r2SCAN+U run on Li2FeAlO4 (P2/m), (111) surface finished: valence band maximum below the vacuum level = 5.07 eV
r2SCAN, harmonic run on Zr₇Hf₂Mg₃Li₁₂N₁₈ (C2/m) finished: lowest zone-center optical phonon frequency from r2SCAN (imaginary modes shown as negative) = 67 cm^-1, highest q = 0 phonon frequency from the analytic part of the r2SCAN dynamical matrix = 706 cm^-1, softest cell-doubling zone-boundary phonon in r2SCAN (imaginary frequencies given as negative) = 43 cm^-1, r2SCAN imaginary soft-mode frequency (most negative value, 0 if none) = 0 cm^-1, ω_max (r2SCAN) = 706 cm^-1, average phonon frequency (r2SCAN) = 403 cm^-1
r2SCAN+rVV10 run on Ga₂ScLuSrOS₆ (0001) (P312) finished: specific surface energy = 0.73 J/m2
r2SCAN meta-GGA run on TcSi₂CN₃ (Pnma) finished: magnetic moment = 0.00 Bohr magnetons per atom